Simulation summary

| compound | system | functional | remark | polarization induced by 1 MV/cm (along a, in the softer sense) [μC/cm²] | energy density stored at 1 MV/cm (along a, in the softer sense) [J/cm³] |
|---|---|---|---|---|---|
| perovskite SrZrO3 with 1 La_Sr and 1 Na_Sr substitutions in 8 formula units | minimum-energy configuration among those sampled, fully optimized, Pm symmetry, a ≤ b ≤ c in pseudocubic notation, monodomain, clamped-cell response at 0 K | r2SCAN+rVV10 with PBEsol's Born charges and ε∞ | not checked against measurements; the cell is polar, so this may be a frozen ferroelectric's response; its force constants are noisier than usual | 2.95 | 1.45 |